DFT results

formula & space group & system & functional & remark & result \\
\hline
reaction PFBr2(g) + e⁻ → PBr2⁺(g) + F(g) + 2e⁻ & - & - & ωB97M-V//ωB97X-D3(BJ) & not checked against measurements & Eth (thermochemical, 0 K) 13.31 eV \\
gallium phosphide & F-43m, No. 216 & substitutional Sc solute on the Ga site at a coherent (111) twin boundary, rotational twin, defect charge q = 0 & r2SCAN (VASP) & - & relaxation volume at a bulk-like site far from the fault plane 11.3 Å³ \\
bare amorphous HfO2 & - & ligand transfer O* + SF4 → O-SF3* + F*, which hands F to a top Hf atom (originally bonded to 5 O), 1.19 nm² cell & r2SCAN+rVV10 & one patch of a glass that a learned potential made & length of the newly formed F-Hf bond in the product 1.91 angstrom; length of the newly formed S-O bond in the product 1.66 angstrom \\
rutile germania & - & missing Ge atom, charge -2, spin 1, about Ci symmetry, nucleus: O with 3 Ge at 1.88 to 1.93 Å, 2.48 Å from the atom with the most spin, mean of 2 alike & r2SCAN on HSE06 geometries & in a test radical the isotropic part was over 25% off the all-electron value & isotropic hyperfine parameter a for ¹⁷O -8.95 MHz; ¹⁷O axial hyperfine parameter b with A∥ = a + 2b -7.69 MHz \\